Compound & Symmetry & Case & observed & Method & Remark & Result \\
\hline
Rb$_{2}$SnH$_{5}$F & I4mm, #107 & - & - & mBJ & - & strong-absorption onset (α = 10 μm⁻¹) 6.879 eV; spectral reflectance at 589 nm 4.076 %; optical constant n at 589 nm 1.506; extinction coefficient at 589 nm 0.000; optical constant n at 193 nm 1.819; extinction coefficient at 193 nm 0.035 \\
Hg4Se3S & Cm & - & - & r2SCAN+D4 & - & strong-absorption onset (α = 10 μm⁻¹) 2.560 eV; optical constant n at 589 nm 3.423; extinction coefficient at 589 nm 0.172; optical constant n at 193 nm 1.152; extinction coefficient at 193 nm 1.961 \\
CeNiGe & P6$_{3}$/mmc, #194 & - & - & HSE & - & strong-absorption onset (α = 10 μm⁻¹) 0.722 eV; spectral reflectance at 589 nm 62.45 %; optical constant n at 589 nm 3.364; extinction coefficient at 589 nm 4.097; optical constant n at 193 nm 1.965; extinction coefficient at 193 nm 2.304 \\
In$_{3}$Ga$_{4}$AlSb$_{8}$ & Pm, #6 & - & - & TASK & - & strong-absorption onset (α = 10 μm⁻¹) 2.083 eV; spectral reflectance at 589 nm 34.54 %; optical constant n at 589 nm 3.784; extinction coefficient at 589 nm 0.485; optical constant n at 193 nm 1.195; extinction coefficient at 193 nm 2.452 \\
CaTi2O5 & P-1 & on the lattice of CaGe2O5 & - & SCAN & - & strong-absorption onset (α = 10 μm⁻¹) 3.852 eV; spectral reflectance at 589 nm 16.28 %; optical constant n at 589 nm 2.353; extinction coefficient at 589 nm 0.000; optical constant n at 193 nm 2.333; extinction coefficient at 193 nm 1.216 \\
ordered AlAs$_{0.75}$Sb$_{0.25}$ & I2$_{1}$2$_{1}$2$_{1}$, #24 & - & - & DD-PBE0 & - & strong-absorption onset (α = 10 μm⁻¹) 2.964 eV; spectral reflectance at 589 nm 29.38 %; optical constant n at 589 nm 3.367; extinction coefficient at 589 nm 0.040; optical constant n at 193 nm 1.284; extinction coefficient at 193 nm 2.702 \\
Na2HCl & P4/mmm & - & - & MS0 & - & strong-absorption onset (α = 10 μm⁻¹) 5.098 eV; spectral reflectance at 589 nm 5.923 %; optical constant n at 589 nm 1.643; extinction coefficient at 589 nm 0.000; optical constant n at 193 nm 1.659; extinction coefficient at 193 nm 0.896 \\
Y$_{3}$AsS$_{3}$ & Cm, #8 & at the lattice parameters of In$_{3}$AsS$_{3}$ & - & r²SCAN & - & strong-absorption onset (α = 10 μm⁻¹) 2.299 eV; spectral reflectance at 589 nm 25.75 %; optical constant n at 589 nm 3.051; extinction coefficient at 589 nm 0.159; optical constant n at 193 nm 1.757; extinction coefficient at 193 nm 1.652 \\
AuNCO & Pm & on the lattice of AgNCO & - & evGW0@r2SCAN & - & strong-absorption onset (α = 10 μm⁻¹) 1.627 eV; spectral reflectance at 589 nm 30.08 %; optical constant n at 589 nm 3.155; extinction coefficient at 589 nm 0.887; optical constant n at 193 nm 1.732; extinction coefficient at 193 nm 1.784 \\
AuAlSnSe4 & C2 & I-4 order & - & GW (G0W0 from HSE06) & - & strong-absorption onset (α = 10 μm⁻¹) 1.989 eV; spectral reflectance at 589 nm 31.90 %; optical constant n at 589 nm 3.524; extinction coefficient at 589 nm 0.482; optical constant n at 193 nm 2.358; extinction coefficient at 193 nm 1.869 \\
CuNbO$_{3}$ & P2$_{1}$/c, #14 & - & - & HSE12s & - & strong-absorption onset (α = 10 μm⁻¹) 2.471 eV; spectral reflectance at 589 nm 26.01 %; optical constant n at 589 nm 3.082; extinction coefficient at 589 nm 0.004; optical constant n at 193 nm 2.706; extinction coefficient at 193 nm 1.032 \\
alpha-PbO2-type SnO2 & Pbcn & - & SnO2 (rutile, P42/mnm): refractive index = 2 (approximate) & HSE & - & strong-absorption onset (α = 10 μm⁻¹) 4.944 eV; spectral reflectance at 589 nm 10.39 %; optical constant n at 589 nm 1.951; extinction coefficient at 589 nm 0.000; optical constant n at 193 nm 2.169; extinction coefficient at 193 nm 0.361 \\
Pd$_{2}$PtZn$_{2}$O$_{8}$ & C2/m, #12 & - & - & TASK & - & strong-absorption onset (α = 10 μm⁻¹) 2.100 eV; spectral reflectance at 589 nm 29.33 %; optical constant n at 589 nm 3.288; extinction coefficient at 589 nm 0.474; optical constant n at 193 nm 1.193; extinction coefficient at 193 nm 1.792 \\
InGaAl4Sb4P2 & Cm & - & - & r²SCAN & - & strong-absorption onset (α = 10 μm⁻¹) 2.340 eV; spectral reflectance at 589 nm 34.61 %; optical constant n at 589 nm 3.841; extinction coefficient at 589 nm 0.244; optical constant n at 193 nm 1.002; extinction coefficient at 193 nm 2.409 \\
Ruddlesden-Popper Ba$_{2}$ZrO$_{4}$ & I4/mmm, #139 & under uniaxial strain of +3% in the [001] direction, other dimensions fixed & - & GGA-PBEsol & - & strong-absorption onset (α = 10 μm⁻¹) 4.102 eV; spectral reflectance at 589 nm 14.95 %; optical constant n at 589 nm 2.261; extinction coefficient at 589 nm 0.000; optical constant n at 193 nm 2.136; extinction coefficient at 193 nm 1.053 \\
PbS$_{2}$O$_{8}$ & C2/m, #12 & - & - & HSE & - & strong-absorption onset (α = 10 μm⁻¹) 2.966 eV; spectral reflectance at 589 nm 12.35 %; optical constant n at 589 nm 2.083; extinction coefficient at 589 nm 0.000; optical constant n at 193 nm 1.868; extinction coefficient at 193 nm 0.118 \\
Pb3CdSe4 & Amm2 & at 4 GPa & - & TASK & - & strong-absorption onset (α = 10 μm⁻¹) 2.256 eV; spectral reflectance at 589 nm 39.31 %; optical constant n at 193 nm 1.276; extinction coefficient at 193 nm 2.073 \\
B1 MgTe & - & under uniaxial strain of -0.5% in the [001] direction & - & M11 & - & strong-absorption onset (α = 10 μm⁻¹) 8.121 eV; spectral reflectance at 589 nm 12.90 %; optical constant n at 589 nm 2.121; extinction coefficient at 589 nm 0.000; optical constant n at 193 nm 2.546; extinction coefficient at 193 nm 0.000 \\
Ba2LaAcO4Br2 & Amm2 & - & - & B3LYP & - & strong-absorption onset (α = 10 μm⁻¹) 6.067 eV; spectral reflectance at 589 nm 9.735 %; optical constant n at 589 nm 1.907; extinction coefficient at 589 nm 0.000; optical constant n at 193 nm 2.561; extinction coefficient at 193 nm 0.244 \\
BeK$_{2}$F$_{4}$ & I$\bar{4}$2m, #121 & - & - & HSE & - & strong-absorption onset (α = 10 μm⁻¹) 9.695 eV; spectral reflectance at 589 nm 1.889 %; optical constant n at 589 nm 1.319; extinction coefficient at 589 nm 0.000; optical constant n at 193 nm 1.363; extinction coefficient at 193 nm 0.000 \\
K$_{2}$PbSnGeSe$_{4}$ & Cm, #8 & - & - & r²SCAN & - & strong-absorption onset (α = 10 μm⁻¹) 1.637 eV; spectral reflectance at 589 nm 30.66 %; optical constant n at 589 nm 3.328; extinction coefficient at 589 nm 0.682; optical constant n at 193 nm 1.099; extinction coefficient at 193 nm 1.722 \\
NaBaP & F$\bar{4}$3m, #216 & - & - & r²SCAN & - & strong-absorption onset (α = 10 μm⁻¹) 2.272 eV; spectral reflectance at 589 nm 27.55 %; optical constant n at 589 nm 3.185; extinction coefficient at 589 nm 0.266; optical constant n at 193 nm 1.404; extinction coefficient at 193 nm 1.421 \\
Cu$_{2}$SnZnO$_{4}$ & P2/m, #10 & under 16 GPa & - & HSE & - & strong-absorption onset (α = 10 μm⁻¹) 4.026 eV; spectral reflectance at 589 nm 14.41 %; optical constant n at 589 nm 2.224; extinction coefficient at 589 nm 0.000; optical constant n at 193 nm 1.540; extinction coefficient at 193 nm 0.925 \\
ordered PbS$_{0.2}$Te$_{0.8}$ & R$\bar{3}$m, #166 & - & - & HSE & - & strong-absorption onset (α = 10 μm⁻¹) 1.723 eV; spectral reflectance at 589 nm 60.11 %; optical constant n at 589 nm 6.870; extinction coefficient at 589 nm 2.638; optical constant n at 193 nm 1.185; extinction coefficient at 193 nm 1.256 \\
LiLa2RuO6 & P21/c & +2.4% biaxial strain in the (001) plane, other dimensions held & - & r²SCAN & - & strong-absorption onset (α = 10 μm⁻¹) 2.345 eV; spectral reflectance at 589 nm 24.34 %; optical constant n at 589 nm 2.943; extinction coefficient at 589 nm 0.110; optical constant n at 193 nm 2.224; extinction coefficient at 193 nm 1.110 \\
Mg$_{2}$Lu$_{2}$O$_{5}$ & P6$_{3}$/mmc, #194 & - & - & SCAN & - & strong-absorption onset (α = 10 μm⁻¹) 4.949 eV; spectral reflectance at 589 nm 10.00 %; optical constant n at 589 nm 1.925; extinction coefficient at 589 nm 0.000; optical constant n at 193 nm 2.184; extinction coefficient at 193 nm 0.587 \\
CdI2-type SiS2 & P-3m1 & - & - & rev-vdW-DF2 & - & strong-absorption onset (α = 10 μm⁻¹) 3.518 eV; spectral reflectance at 589 nm 26.97 %; optical constant n at 589 nm 3.160; extinction coefficient at 589 nm 0.045; optical constant n at 193 nm 2.947; extinction coefficient at 193 nm 2.796 \\
Sr2Y2O5 & P4/mmm & - & - & HSE & - & strong-absorption onset (α = 10 μm⁻¹) 5.433 eV; spectral reflectance at 589 nm 9.924 %; optical constant n at 589 nm 1.920; extinction coefficient at 589 nm 0.000; optical constant n at 193 nm 2.546; extinction coefficient at 193 nm 0.676 \\
Al$_{5}$InSb$_{2}$As$_{4}$ & P3m1, #156 & - & - & HSE & - & strong-absorption onset (α = 10 μm⁻¹) 2.800 eV; spectral reflectance at 589 nm 30.20 %; optical constant n at 589 nm 3.437; extinction coefficient at 589 nm 0.088; optical constant n at 193 nm 1.312; extinction coefficient at 193 nm 2.738 \\
CsAgCdTe2 & I-4m2 & - & - & r²SCAN & - & strong-absorption onset (α = 10 μm⁻¹) 2.785 eV; spectral reflectance at 589 nm 24.49 %; optical constant n at 589 nm 2.950; extinction coefficient at 589 nm 0.156; optical constant n at 193 nm 1.286; extinction coefficient at 193 nm 2.057 \\
NiTa$_{2}$O$_{6}$ & Cmmm, #65 & - & - & HSE & not the ground state & strong-absorption onset (α = 10 μm⁻¹) 4.454 eV; spectral reflectance at 589 nm 14.71 %; optical constant n at 589 nm 2.244; extinction coefficient at 589 nm 0.000; optical constant n at 193 nm 2.698; extinction coefficient at 193 nm 1.265 \\
CsPbI$_{3}$ & Cmcm, #63 & (001) plane strained biaxially by +1.6%, remaining dimensions unchanged & unstrained CsPbI3 (phase not stated): refractive index = 2.46 (at 435 nm) & r²SCAN & - & strong-absorption onset (α = 10 μm⁻¹) 3.002 eV; spectral reflectance at 589 nm 16.61 %; optical constant n at 589 nm 2.376; extinction coefficient at 589 nm 0.000; optical constant n at 193 nm 1.827; extinction coefficient at 193 nm 0.602 \\